DFT (PBEsol) gives monoclinic Ba2Mg2BiSbH2 in P21/m a Voigt–Reuss–Hill shear modulus of 24.06 GPa, an E_Hill of 58.48 GPa, an isotropic Poisson ratio (VRH) of 0.215, a polycrystalline longitudinal sound velocity of 3.477 km s⁻¹, an aggregate shear-wave velocity V_S of 2.094 km s⁻¹ and a Debye temperature from elastic constants of 236.4 K.

SevenNet-l3i5 (machine-learned potential) predicts that monoclinic Hf2Ti2Ni4SiGe3 in Cm has a Voigt–Reuss–Hill shear modulus of 44.89 GPa, an E_Hill of 122.5 GPa, a largest normal-mode wavenumber at the simulation cell's Brillouin-zone center of 324.0 cm⁻¹, a mixing energy relative to HfTiNi2Si2 and HfTiNi2Ge2 in the R3m structure of 7.104 meV per atom, an isotropic Poisson ratio (VRH) of 0.364 and a polycrystalline longitudinal sound velocity of 5.059 km s⁻¹.

PET-OMat-S (machine-learned potential) predicts that tetragonal Fe8Ni in I4/mmm has a Voigt–Reuss–Hill shear modulus of 71.02 GPa, an E_Hill of 182.1 GPa, a C11 of 199.5 GPa, a C12 of 102.5 GPa, a C13 of 113.5 GPa and a C33 of 193.8 GPa.

PET-OMat-S (machine-learned potential) gives rhombohedral Ta5Ti2C7 in R-3m a Voigt–Reuss–Hill shear modulus of 180.8 GPa, an E_Hill of 451.0 GPa, a C11 of 529.0 GPa, a C12 of 171.6 GPa, a C13 of 193.9 GPa and a C33 of 497.1 GPa.

PET-OMat-S (machine-learned potential) gives orthorhombic V2MoMn in Pmma a Voigt–Reuss–Hill shear modulus of 82.54 GPa, an E_Hill of 219.8 GPa, an isotropic Poisson ratio (VRH) of 0.331, a polycrystalline longitudinal sound velocity of 6.425 km s⁻¹, an aggregate shear-wave velocity V_S of 3.227 km s⁻¹ and a Debye temperature from elastic constants of 455.5 K.

PET-MAD-S 1.6 (machine-learned potential) gives monoclinic SrW2O6 in C2/m a Voigt–Reuss–Hill shear modulus of 49.35 GPa, an E_Hill of 129.1 GPa, an isotropic Poisson ratio (VRH) of 0.308, a polycrystalline longitudinal sound velocity of 4.942 km s⁻¹, an aggregate shear-wave velocity V_S of 2.604 km s⁻¹ and a Debye temperature from elastic constants of 359.9 K.

PET-MAD-S 1.6 (machine-learned potential) predicts that orthorhombic AgCuAl2Se4 in Amm2 has a Voigt–Reuss–Hill shear modulus of 22.97 GPa, an E_Hill of 61.30 GPa, an isotropic Poisson ratio (VRH) of 0.334, a polycrystalline longitudinal sound velocity of 4.350 km s⁻¹, an aggregate shear-wave velocity V_S of 2.171 km s⁻¹ and a Debye temperature from elastic constants of 254.8 K.

SevenNet-0 (machine-learned potential) gives hexagonal Pt2Ni3Cu5 in P-6m2 a Voigt–Reuss–Hill shear modulus of 43.49 GPa, an E_Hill of 120.6 GPa, a C11 of 255.0 GPa, a C12 of 176.3 GPa, a C13 of 122.8 GPa and a C33 of 242.5 GPa.